DFT results

crystal, symmetry, theory, remark, result
HfTiMoNi, F-43m, PET-OMat-S (machine-learned potential), -, longitudinal sound velocity vl (polycrystalline) 4.967 km s⁻¹; S-wave velocity of the polycrystalline material 2.556 km s⁻¹; Debye temperature from elastic constants 339.5 K
Cd5ZnS4Se2, "P3m1, no. 156", PBEsol, doubtful, average ε∞ 6.842; lattice thermal conductivity (κxx + κyy + κzz)/3 at 300 K 4.356 W/mK; phonon thermal conductivity κph in the plane normal to c at 300 K 4.746 W/mK; lattice thermal conductivity parallel to c (300 K) 3.576 W/mK; lattice thermal conductivity (κxx + κyy + κzz)/3 at 300 K with one isotope per element 4.459 W/mK; long-wavelength refractive index n∞ averaged over polarisation directions 2.616